Calculated properties

| compound | symmetry | case | theory | remark | result |
|---|---|---|---|---|---|
| Ba2Sr2AsSe2I | P2/m | - | WC | doubtful: it includes the strain energy of another functional's geometry | energy of mixing ΔE$_{mix}$ (reference states: Ba$_{4}$AsSe$_{2}$I and Sr$_{4}$AsSe$_{2}$I, both in space group P2/m) 23.63 meV atom⁻¹ |
| BaIr2Cd | R-3m | - | DFT (LDA) | - | calculated VBM–CBM gap 0.00 eV |
| CuKC$_{2}$ | P4/mmm, no. 123 | - | DFT-PBEsol | - | c$_{13}$ 0.58 GPa; c$_{33}$ 357.8 GPa; c$_{44}$ 2.26 GPa; isotropic Poisson ratio (VRH) 0.284 |
| ZrSc$_{4}$ | I4/m, no. 87 | - | SevenNet-l3i5 (machine-learned potential) | - | bulk modulus B$_{0}$ 65 GPa |
| Fe$_{2}$BaSbAs | I4mm, no. 107 | - | PBEsol+DMFT | - | calculated VBM–CBM gap 0.00 eV |
| NbPtCu4 | F-43m | -1.6% biaxial strain in the (110) plane | DFT-PBEsol | - | atomic volume 12.5 Å3/atom |
| MoVTi$_{2}$N$_{4}$ | P-6m2, no. 187 | - | DFT-r2SCAN | - | intrinsic resistivity at 300 K 54.9 micro-ohm cm |
| SrCaAgAs | F-43m | - | DFT-PBEsol | - | isotropic aggregate V$_{P}$ 4.002 km/s; transverse sound velocity v$_{t}$ of the polycrystalline aggregate 2.309 km/s; Θ$_{D}$ (elastic) 260.8 K |
| In6P4AsSb | P3m1 | - | DFT-r2SCAN | - | atomic volume 27.7 Å3/atom |
| PbMgSSe | R3m, no. 160 | - | HLE17 | - | effective mass of electrons 0.36 m0 |
| Cs2OsO2F4 | C2/m | - | DFT-r2SCAN | - | highest Gamma-point phonon wavenumber of the calculated cell 948.2 cm-1 |
| TiY$_{2}$LaO | P4/mmm, no. 123 | - | DFT (LDA) | - | mean density of states in a window of roughly ±0.2 eV centred on E$_{F}$ 1.101 states/eV per atom |
| BiCdSrK$_{2}$Sb | I2$_{1}$2$_{1}$2$_{1}$, no. 24 | - | DFT-r2SCAN | - | shear modulus (VRH average) 10.82 GPa; E$_{Hill}$ 27.54 GPa; isotropic Poisson ratio (VRH) 0.272; isotropic aggregate V$_{P}$ 2.788 km/s; transverse sound velocity v$_{t}$ of the polycrystalline aggregate 1.560 km/s |
| Sc3In3GaN7 | R3m | - | PET-OMAD-S (machine-learned potential) | - | atomic volume 11.5 Å3/atom |
| Cd$_{4}$SSe$_{2}$Te | P-4m2, no. 115 | - | DFT (LDA) | - | effective mass of electrons 0.04 m0 |
| In$_{2}$NaCsO$_{2}$ | Cm, no. 8 | - | DFT-r2SCAN | without LO-TO splitting | maximum zone-center phonon frequency (no LO-TO splitting) 417 cm-1 |